DFT results

MnCl₂ (bulk) in R-3m, etch reaction MnCl2(s) + 2 Hacnac(g) → Mn(acnac)2(g) + 2 HCl(g) (acnac = 4-iminopent-2-en-2-olate) by ωB97M-V//r2SCAN+rVV10 (remark: only r2SCAN+rVV10 has a lab check's verdict; a structure isn't fully relaxed; another spin state is close in energy) → total reaction energy per atom removed 3.35 eV
CuI (bulk) in F-43m, etch reaction CuI(s) + CH4(g) → Cu(CH3)(g) + HI(g) by ωB97M-V//r2SCAN+rVV10 (remark: only r2SCAN+rVV10 has a lab check's verdict) → total reaction energy per atom removed 4.46 eV